Simulation summary

Formula  Space group  Case  Functional  Remark  E_surf [J m-2]  experimental value
(001) anatase-type ZrO₂ surface  I4₁/amd, #141  film 8.1 angstroms in thickness  PW91  doubtful: it includes the strain energy of another functional's geometry  1.09  ZrO2 (amorphous): mean surface energy = 0.7 J/m² (surface enthalpy, derived from experimental data)